Cd2GeAs4 (space group Pnma) / r2SCAN meta-GGA / frequency of the strongest IR mode: 201 1/cm / intensity of the strongest IR band: 143 km/mol / infrared intensity sum: 876 km/mol / highest polar longitudinal optical phonon frequency: 284 1/cm
ScGe2TaO8 (space group I-4m2) / r2SCAN meta-GGA / frequency of the strongest IR mode: 712 1/cm / intensity of the strongest IR band: 4473 km/mol / infrared intensity sum: 11742 km/mol / highest polar longitudinal optical phonon frequency: 913 1/cm